DFT results

r2SCAN gives the (010) surface plane of lead cadmium selenide Pb₅CdSe₆ [C2/m, no. 12] (19.1 Å film) a mean distance to the nearest neighbour of 2.911 Å, a distance between the film's outermost nuclei of 16.99 Å and a shortest distance between two atoms of 2.735 Å.

r2SCAN predicts that the (10-10) surface plane of yttrium palladium aluminum silicide Y₃PdAl₃Si₂ [P-62m, no. 189] (11.8 Å film) has a mean distance to the nearest neighbour of 2.723 Å, a distance between the film's outermost nuclei of 10.85 Å and a shortest distance between two atoms of 2.600 Å.

r2SCAN+D3(BJ) gives a freestanding sheet of Mo3 Re2 S7 Te3 [Cm, no. 8] (1 layer) a mean distance to the nearest neighbour of 2.437 Å, a height between the outermost atoms of 3.699 Å, a lattice constant a of 3.216 Å and a lattice constant b of 28.85 Å.

r2SCAN gives the (11-20) surface plane of titanium molybdenum gallium carbide TiMo₃Ga₂C₂ [P3m1, no. 156] (6.1 Å film) a mean distance to the nearest neighbour of 2.191 Å, a distance between the film's outermost nuclei of 4.779 Å and a shortest distance between two atoms of 1.983 Å.

PBEsol gives the (100) surface plane of Mg-Mn-Pd compound MgMnPd₆ [I4mm, no. 107] (9.7 Å film) a mean distance to the nearest neighbour of 2.687 Å, a distance between the film's outermost nuclei of 7.825 Å and a shortest distance between two atoms of 2.639 Å.

HSE06 predicts that the (010) surface plane of rubidium palladium oxide Rb₂PdO₂ [Immm, no. 71] (12.3 Å film) has a mean distance to the nearest neighbour of 2.322 Å, a distance between the film's outermost nuclei of 10.89 Å and a shortest distance between two atoms of 2.033 Å.

r2SCAN gives the (110) surface plane of Mn-Pd-Ga compound MnPd₃Ga₂ [P4/mmm, no. 123] (6.6 Å film) a mean distance to the nearest neighbour of 2.599 Å, a distance between the film's outermost nuclei of 4.730 Å and a shortest distance between two atoms of 2.516 Å.

HSE06 gives the (11-20) surface plane of indium gallium aluminum arsenide InGaAlAs₃ [P3m1, no. 156] (6.2 Å film) a mean distance to the nearest neighbour of 2.472 Å, a distance between the film's outermost nuclei of 4.843 Å and a shortest distance between two atoms of 2.424 Å.

HSE06 gives a (110)-oriented Ag1 S1 Se2 Sr1 Y1 surface [Cmcm, no. 63] (3.9 Å film) a mean distance to the nearest neighbour of 2.634 Å, a distance between the film's outermost nuclei of 3.811 Å and a shortest distance between two atoms of 2.573 Å.

HSE06 gives the (010) surface plane of scandium telluride Sc₂Te₃ [Immm, no. 71] (14.4 Å film) a mean distance to the nearest neighbour of 2.859 Å, a distance between the film's outermost nuclei of 12.67 Å and a shortest distance between two atoms of 2.778 Å.

r2SCAN gives the (11-20) surface plane of scandium carbide Sc₂C [P-3m1, no. 164] (11.5 Å film) a mean distance to the nearest neighbour of 2.195 Å, a distance between the film's outermost nuclei of 9.834 Å and a shortest distance between two atoms of 2.115 Å.

r2SCAN gives the (010) surface of Pb6Se5 [C2/m] (19.0 Å film) a mean distance to the nearest neighbour of 2.941 Å, a distance between the film's outermost nuclei of 17.23 Å and a shortest distance between two atoms of 2.870 Å.